silver chloride (100)/silver bromide (100) by r2SCAN+rVV10 -> ideal work of separation (W<sub>sep</sub>) 0.796 J/m², minimum interfacial distance 2.73 Å, interfacial dipole shift 0.311 eV
rubidium fluoride (100)/copper indium sulfide (101) by r2SCAN+rVV10 -> ideal work of separation (W<sub>sep</sub>) 0.465 J/m², minimum interfacial distance 2.10 Å, interfacial dipole shift -2.20 eV
calcium oxide (100)/InGaO<sub>3</sub>(0001), fit 2 by r2SCAN+rVV10 -> ideal work of separation (W<sub>sep</sub>) 0.996 J/m², minimum interfacial distance 1.87 Å, interfacial dipole shift -0.883 eV
yttrium orthosilicate (20-1)/indium vanadate (010) by r2SCAN+rVV10 -> ideal work of separation (W<sub>sep</sub>) 1.28 J/m², minimum interfacial distance 1.84 Å, interfacial dipole shift -1.49 eV
R-3m YOF(0001) on P63/mmc WSe2(0001) by r2SCAN+rVV10 -> ideal work of separation (W<sub>sep</sub>) 0.284 J/m², minimum interfacial distance 3.10 Å, interfacial dipole shift -0.0392 eV
aluminum(100)/Ba<sub>5</sub>Sb<sub>4</sub>(100) by r2SCAN+rVV10 (remark: this method failed a lab check: work of separation) -> ideal work of separation (W<sub>sep</sub>) 1.17 J/m²
F-43m CuBr(100) on F-43m BeTe(100), fit 2 by r2SCAN+rVV10 -> ideal work of separation (W<sub>sep</sub>) 1.35 J/m², minimum interfacial distance 2.40 Å, interfacial dipole shift -0.189 eV
palladium ditelluride (0001)/barium stannate (100) by r2SCAN+rVV10 (remark: this method failed a lab check: work of separation) -> ideal work of separation (W<sub>sep</sub>) 0.541 J/m²
yttrium antimonide (100)/strontium sulfide (100), fit 2 by r2SCAN+rVV10 (remark: this method failed a lab check: work of separation) -> ideal work of separation (W<sub>sep</sub>) 0.426 J/m²
cubic zinc sulfide (110)/titanium nickel tin (110) by r2SCAN+rVV10 -> ideal work of separation (W<sub>sep</sub>) 1.54 J/m², minimum interfacial distance 2.29 Å, interfacial dipole shift 0.219 eV
NdCd(110)/sodium chloride (100), fit 2 by r2SCAN+rVV10 (remark: this method failed a lab check: work of separation) -> ideal work of separation (W<sub>sep</sub>) 0.375 J/m²
tantalum disulfide (0001)/cubic lanthanum(111), fit 2 by r2SCAN+rVV10 -> ideal work of separation (W<sub>sep</sub>) 2.75 J/m², minimum interfacial distance 2.74 Å, contact potential difference (CPD) 2.68 eV